- monoclinic Cd3Se2S in Cc, monoclinic, H_{i}: r²SCAN+rVV10, against HSE06's band edges defect's deepest level, from the nearer band edge 0.03 eV, defect's donor level, below the conduction-band bottom 0.03 eV, defect's acceptor level, above the valence-band top 1.66 eV, formation energy of interstitial H⁺ at the valence-band top 0.47 eV
- tetragonal Nb6AuIn in P4/mmm, tetragonal: DFT-r2SCAN shear modulus 54 GPa, Young's modulus 145 GPa
- tetragonal SrMg6Al2 in P4/mmm, tetragonal: r²SCAN+rVV10 volume 24.2 Å³ per atom
- orthorhombic SrMg2O3 in Immm, orthorhombic, Ni_{i}: r²SCAN, against HSE06's band edges defect's donor level, below the conduction-band bottom 2.48 eV, defect's deepest level, from the nearer band edge 2.48 eV
- half-Heusler ThNiSn: DFT-HSE06 calculated band gap 0.56 eV
- tetragonal Bi2OS2 in P4/nmm, tetragonal, (001) surface: HSE06, as a correction to r²SCAN+rVV10 ionisation energy by HSE06 5.66 eV, electron affinity by HSE06 at the most stable face 4.35 eV
- tetragonal Th5BSb4 in I4/m, tetragonal: r²SCAN+rVV10 shear modulus 42 GPa, Young's modulus 109 GPa
- cubic MnCu4Sn in F-43m, cubic: DFT-r2SCAN net magnetic moment 0.00 μB per atom
- PbPtTe in P213, (100) surface: DFT-r2SCAN work function 4.45 eV
- Y3HfGa12 in P4/mmm: DFT-r2SCAN bulk modulus 79 GPa
- hexagonal ScMoSi in P-62m, hexagonal, (0001) surface: DFT-r2SCAN surface energy 2.04 J/m²
- monoclinic Ba2Y(BO3)2Cl in P2_1/m, monoclinic: DFT-r2SCAN density 4.47 g/cm³, energy above competing phases -12 meV/atom, cohesive energy 6.44 eV/atom
- cubic Al8As7N in F-43m, cubic: r²SCAN+rVV10 formation energy -0.58 eV per atom
- hexagonal Zr5CuBi3 in P6_3/mcm, hexagonal, (10-10) surface: RPBE adsorption energy of CO by RPBE -2.123 eV
- monoclinic TlNbO4 in P2/c, monoclinic: DFT-r2SCAN volume 12.8 Å³ per atom
- orthorhombic LiNi2O4 in Imma, orthorhombic: r²SCAN+U net magnetic moment 0.14 μB per atom